compound, symmetry, system, theory, remark, result, experiment
Hf6AlBSb, "P-6, no. 174", -, GGA-PBE, -, mass density 11.64 g/cm^3; average distance from each atom to its closest neighbor 2.730 Å; lattice parameter a 7.536 Å; c-axis length 3.570 Å; mean distance between the Hf site and its first-shell neighbors 3.071 Å, -
CrRuO3, "R3c, no. 161", -, GGA-PBE, not the ground state, mass density 6.578 g/cm^3; average distance from each atom to its closest neighbor 1.972 Å; lattice parameter a 5.092 Å; c-axis length 13.56 Å; average distance from the Ru site to its 6 nearest neighbors 2.060 Å, -
PbZr3O4F6, "Fm-3m, no. 225", +0.75% biaxial strain in the (001) plane, GGA-PBEsol, -, mass density 6.707 g/cm^3; average distance from each atom to its closest neighbor 2.181 Å; distance from lead to the closest atom in its first coordination shell 2.538 Å; first-shell Pb bond distance (max.) 2.538 Å; ε_zz (z normal to the (001) plane) -0.772 %, -
TaOTe, "Pmn2_1, no. 31", -, GGA-PBEsol, -, mass density 10.18 g/cm^3; average distance from each atom to its closest neighbor 2.292 Å; lattice parameter a 3.547 Å; b-axis length 5.335 Å; c-axis length 5.594 Å; average distance from the Te site to its 3 nearest neighbors 2.857 Å, -
indium(III) phosphide, -, -1.5% biaxial strain in the (001) plane, GGA-PBE, -, mass density 4.655 g/cm^3; average distance from each atom to its closest neighbor 2.566 Å; distance from phosphorus to the closest atom in its first coordination shell 2.566 Å; first-shell P bond distance (max.) 2.566 Å; ε_zz (z normal to the (001) plane) 1.566 %, unstrained InP (F-43m): density 4.81 g/cm³
Bi2CuO4, I4/mmm, -, GGA-PBEsol, -, mass density 9.552 g/cm^3; average distance from each atom to its closest neighbor 2.173 Å; lattice parameter a 3.917 Å; c-axis length 12.36 Å; average distance from the Bi site to its 4 nearest neighbors 2.333 Å, Bi2CuO4 (P4/ncc): density 8.56 g/cm³
NaAgSc2Te4, "P4/mmm, no. 123", -, GGA-PBE, -, mass density 5.651 g/cm^3; average distance from each atom to its closest neighbor 2.972 Å; lattice parameter a 6.012 Å; c-axis length 5.943 Å; average distance from the Ag site to its 6 nearest neighbors 2.995 Å, -
RuV3O8, "Cmmm, no. 65", -, GGA-PBE, doubtful, mass density 5.237 g/cm^3; average distance from each atom to its closest neighbor 1.923 Å; lattice parameter a 6.527 Å; b-axis length 6.575 Å; c-axis length 5.644 Å; average distance from the V site to its 6 nearest neighbors 1.922 Å, -
PtZnGe2, "P-3m1, no. 164", -, GGA-PBE, -, mass density 9.018 g/cm^3; average distance from each atom to its closest neighbor 2.588 Å; lattice parameter a 4.087 Å; c-axis length 5.164 Å; average distance from the Ge site to its 6 nearest neighbors 2.696 Å, -
HfV2Si3, "Cmmm, no. 65", -, GGA-PBEsol, -, mass density 7.179 g/cm^3; average distance from each atom to its closest neighbor 2.503 Å; lattice parameter a 3.499 Å; b-axis length 4.355 Å; c-axis length 11.07 Å; average distance from the V site to its 12 nearest neighbors 2.680 Å, -
NiAl, Amm2, started as Pm, GGA-PBE, -, mass density 5.709 g/cm^3; average distance from each atom to its closest neighbor 2.467 Å; lattice parameter a 3.550 Å; b-axis length 7.606 Å; c-axis length 7.383 Å; minimum pair distance r_min around Ni sites 2.357 Å, NiAl (Pm-3m): density 5.86 g/cm³
Lu2InGaSe6, "P-3m1, no. 164", -, r²SCAN, -, mass density 5.974 g/cm^3; average distance from each atom to its closest neighbor 2.731 Å; lattice parameter a 4.437 Å; c-axis length 16.43 Å; average distance from the Lu site to its 5 nearest neighbors 2.670 Å, -